First-principles data

a-SiO₂ with a surface OH coverage of 4.1 per nm², pivalic acid adsorbed, cell footprint 1.45 nm²; rev-vdW-DF2//r²SCAN+rVV10 (remark: not checked against measurements; one patch of a glass that a learned potential made; the slab has a lower form); E_ads of the molecule (negative = bound): -1.24 eV
a-HfO₂ with a surface OH coverage of 6.7 per nm², tricarbonyl(trimethylenemethane)ruthenium adsorbed on a full inhibitor layer of butylphosphonic acid (bound by BuPO3H2 + OH* → PC4H10O3* + H2O; 3.3 per nm²), less one molecule per cell,, cell footprint 1.19 nm²; r²SCAN+rVV10 (remark: not checked against measurements; one patch of a glass that a learned potential made); E_ads of the molecule (negative = bound): -0.77 eV
a-Al₂O₃ with a surface OH coverage of 7.2 per nm², tricarbonyl(cycloheptatriene)molybdenum adsorbed on a full inhibitor layer of bis(dimethylamino)dimethylsilane (bound by SiMe2(NMe2)2 + H* → SiC4H12N* + C2H7N; 1.8 per nm²), cell footprint 1.11 nm²; r²SCAN+rVV10 (remark: not checked against measurements; one patch of a glass that a learned potential made; the slab has a lower form); E_ads of the molecule (negative = bound): -0.68 eV
clean W(110), Mo(CO)6 adsorbed on a full inhibitor layer of butanal (bound by butanal → C4H7O* + ½ H2; 4.0 per nm²), less one molecule per cell,, cell footprint 1.48 nm²; optB88-vdW//r²SCAN+rVV10 (remark: not checked against measurements); E_ads of the molecule (negative = bound): -0.81 eV
β-Si₃N₄(0001) with surface group densities of 6.0 nm⁻² (OH) and 6.0 nm⁻² (NH), bis(tert-butylimido)bis(dimethylamido)molybdenum adsorbed, cell footprint 1.50 nm²; HSE06-D3(BJ)//r²SCAN+rVV10 (remark: not checked against measurements; the slab has a lower form); E_ads of the molecule (negative = bound): -1.18 eV
clean Ru(0001), tricarbonyl(2,3-dimethylbutadiene)ruthenium adsorbed on a full inhibitor layer of acetic acid (bound by AcOH → C2H3O2* + ½ H2; 7.6 per nm²), less one molecule per cell,, cell footprint 1.57 nm²; optB88-vdW//r²SCAN+rVV10 (remark: not checked against measurements); E_ads of the molecule (negative = bound): -0.64 eV
clean Cu(111), HfCl4 adsorbed on a full inhibitor layer of CF3COOH (bound by CF3COOH → C2O2F3* + ½ H2; 6.1 per nm²), less one molecule per cell,, cell footprint 1.48 nm²; rev-vdW-DF2//r²SCAN+rVV10 (remark: not checked against measurements; it binds more strongly between the inhibitors); E_ads of the molecule (negative = bound): -0.48 eV
clean Mo(110), H2O adsorbed on a full inhibitor layer of trimethoxy(propyl)silane (bound by Si(nPr)(OMe)3 → SiC5H13O2* + CH2O* + ½ H2; 2.0 per nm²), cell footprint 1.54 nm²; rev-vdW-DF2//r²SCAN+rVV10 (remark: r2SCAN+rVV10 missed its lab check on layers' densities and losses); E_ads of the molecule (negative = bound): -0.45 eV
TiN(111) + 1 ML O (next-layer N sites) + 1/3 ML H (on O), tricarbonyl(trimethylenemethane)ruthenium adsorbed on a full inhibitor layer of trimethoxy(propyl)silane (bound by Si(nPr)(OMe)3 + H* → SiC5H13O2* + CH4O; 1.8 per nm²), less one molecule per cell,, cell footprint 1.62 nm²; r²SCAN+rVV10 (remark: not checked against measurements); E_ads of the molecule (negative = bound): -0.83 eV
Mo native oxide, modeled as a-MoO₃ with 4.1 OH/nm², pyridine adsorbed, cell footprint 1.46 nm²; HSE06-D3(BJ)//r²SCAN+rVV10 (remark: not checked against measurements; one patch of a glass that a learned potential made); E_ads of the molecule (negative = bound): -0.96 eV
AlN(0001) with 0.75 ML NH₂ + 0.25 ML NH₃ on the surface Al atoms, bis(tert-butylimido)bis(dimethylamido)molybdenum adsorbed, cell footprint 1.00 nm²; r²SCAN+rVV10 (remark: not checked against measurements; crowded by its periodic images; the polar slab has an unscreened field); E_ads of the molecule (negative = bound): -0.97 eV
amorphous Ta2O5 with 4.7 OH per nm², bis(ethylcyclopentadienyl)ruthenium adsorbed on a full inhibitor layer of acetylacetone (enol) (bound by Hacac + OH* → C5H7O2* + H2O; 3.1 per nm²), 1.27 nm² cell; HSE06-D3(BJ)//r²SCAN+rVV10 (remark: not checked against measurements; crowded by its periodic images; one patch of a glass that a learned potential made; the slab has a lower form); E_ads of the molecule (negative = bound): -0.95 eV
Si(100)-2×1:H, with a single H on every dimer atom, (cyclopentadienyl)trimethoxohafnium adsorbed, cell footprint 1.18 nm²; rev-vdW-DF2//r²SCAN+rVV10 (remark: not checked against measurements); E_ads of the molecule (negative = bound): -0.52 eV
a-Si₂N₂O with NH₂, OH and NH surface densities of 1.7, 3.4 and 3.4 nm⁻², HfCl4 adsorbed, cell footprint 1.18 nm²; optB88-vdW//r²SCAN+rVV10 (remark: not checked against measurements; includes a surface proton's move; one patch of a glass that a learned potential made; the slab has a lower form); E_ads of the molecule (negative = bound): -1.88 eV